At the HSE06 on r2SCAN geometries level, an In atom (neighbours O at 2.07, 2.09, 2.13, 2.21 and 2.39 Å; nearest metal In at 3.27 Å; 2.24 Å from the defect) at an O vacancy (charge +1; the missing O was bonded to 4 In; nearest metals In at 1.7 Å, In at 2.2 Å, In at 2.3 Å, In at 2.4 Å and Zn at 3.7 Å) in amorphous 5:1:6 indium-gallium-zinc oxide (remark: not checked against measurements; a learned potential made the glass; it may ionize in a larger cell; this method's Ga and In couplings were 30 to 70% too small in two measured radicals; the isotropic part lacks core polarization; this form is never the stable one in HSE06) shows an isotropic ¹¹⁵In hyperfine coupling of 450 MHz, a principal ¹¹⁵In hyperfine value (smallest in size) of 442 MHz, a principal ¹¹⁵In hyperfine value (middle in size) of 443 MHz and a principal ¹¹⁵In hyperfine value (largest in size) of 464 MHz.